Computed values

- LiPuSn2Se4 (P2/m): r2SCAN+rVV10 energy separation to the next valence band of the same spin 0.27 eV
- HgCsTe (Immm): r2SCAN+rVV10 m*h,∥c 0.15 mₑ, m*h,a 0.92 mₑ, mh* along b 13 mₑ
- bastnaesite cerium fluorocarbonate: r2SCAN+U elastic constant C11 173 GPa, elastic constant C12 85.4 GPa, elastic constant C13 55.9 GPa, elastic constant C33 266 GPa, elastic constant C44 36.0 GPa
- LaScNi2Ga2 (P-3m1): DFT-r2SCAN density of states at the Fermi level 0.83 per eV per atom
- CrLaC2 (Amm2): DFT-r2SCAN (remark: metallic, and in good metals electrons carry most of the heat) bulk-to-shear modulus ratio 2.00, P-wave velocity VP 5.89 km s⁻¹, shear wave velocity 3.23 km s⁻¹, average speed of sound 3.60 km s⁻¹, ΘD 436 K, κ_min 1.1 W/mK
- LiCu2Si (Fm-3m): DFT-r2SCAN mean imaginary dielectric constant ε₂ due to interband transitions at wavelengths of 800 to 2500 nm 6.8
- Ca2CdCl6 (C2/m): DFT-HSE06 calculated Eg 5.37 eV
- InAuPdBa (R3m): DFT-r2SCAN electronic density of states N(EF) with SO coupling 0.47 per eV per atom
- ZrPdAl2 (Cmcm): DFT-r2SCAN occupation n_4d per Zr atom 3.0, centroid of the occupied Zr 4d PDOS (EF = 0) -2.28 eV, occupation n_4d per Pd atom 9.2, centroid of the occupied Pd 4d PDOS (EF = 0) -4.43 eV, occupation n_3p per Al atom 2.3, centroid of the occupied Al 3p PDOS (EF = 0) -3.37 eV
- Rb2Cr2UTe6 (C2/m): r2SCAN+rVV10 atomic volume 34.8 Å^3/atom
- Fe5P4O16 (P-1): r2SCAN+U shifted to the HSE06 gap 589 nm refractive index for polarization 37° off the c-axis 1.61, refractive index n at 14° from [100] (λ = 589 nm) 1.80, 589 nm refractive index for polarization 55° off the c-axis 1.82
- ZnRbBrCl2 (P2_1/m): r2SCAN+rVV10 electron effective mass 0.44 mₑ